## Tc9Al8Ge10 in I4mm
DFT (r2SCAN) results
density: 7.92 g/cm³
energy above competing phases: 22 meV/atom
cohesive energy: 5.00 eV/atom
states at Fermi level: 0.18 per eV per atom

## Ba2CaCrO6 in Cmc21
r2SCAN+U results
density: 3.94 g/cm³
energy above competing phases: 108 meV/atom

## Na2TiTaAl4 in P4/mmm
DFT (r2SCAN) results
density: 4.22 g/cm³
energy above competing phases: 250 meV/atom
cohesive energy: 3.70 eV/atom
states at Fermi level: 0.65 per eV per atom

## Ba2PbUO6 in P21/c
DFT (r2SCAN) results
density: 7.67 g/cm³
energy above competing phases: 30 meV/atom
cohesive energy: 5.86 eV/atom

## Cu4Te2SI in I-42m
DFT (r2SCAN) results
density: 5.98 g/cm³
energy above competing phases: 19 meV/atom
cohesive energy: 3.20 eV/atom
states at Fermi level: 0.44 per eV per atom

## Os4TlSb12 in Im-3
DFT (r2SCAN) results
density: 9.69 g/cm³
energy above competing phases: 30 meV/atom
cohesive energy: 3.81 eV/atom
states at Fermi level: 1.21 per eV per atom

## Th5Si3 in P63/mcm
DFT (r2SCAN) results
density: 9.52 g/cm³
energy above competing phases: 85 meV/atom
cohesive energy: 6.02 eV/atom
states at Fermi level: 0.58 per eV per atom

## chalcopyrite In0.5Al0.5As
r2SCAN+rVV10 results
density: 4.81 g/cm³
energy above competing phases: 0 meV/atom
cohesive energy: 3.61 eV/atom

## CuZn5S5Cl in Pmc21
r2SCAN+rVV10 results
density: 4.18 g/cm³
energy above competing phases: 37 meV/atom
cohesive energy: 3.32 eV/atom

## BaLu2O4 in Pnma
DFT (r2SCAN) results
density: 8.82 g/cm³
energy above competing phases: -1 meV/atom
cohesive energy: 6.73 eV/atom

## Nd7O8Te2 in I4mm
r2SCAN+D4 results
density: 6.38 g/cm³
energy above competing phases: 110 meV/atom
states at Fermi level: 0.15 per eV per atom

## Ca9(OH)16Te·H2O in Cm
r2SCAN+rVV10 results
density: 2.45 g/cm³
cohesive energy: 4.46 eV/atom

## MnHfO3 in R3c
r2SCAN+U results
density: 7.76 g/cm³
energy above competing phases: 15 meV/atom

## La2Zn2O5 in Ima2
DFT (r2SCAN) results
density: 6.55 g/cm³
energy above competing phases: 53 meV/atom
cohesive energy: 5.50 eV/atom

## AcB3O6 in R-3c
r2SCAN+rVV10 results
density: 4.85 g/cm³
cohesive energy: 6.93 eV/atom

## K6Sn2SiS9 in Pnma
DFT (r2SCAN) results
density: 2.62 g/cm³
energy above competing phases: 47 meV/atom
cohesive energy: 3.49 eV/atom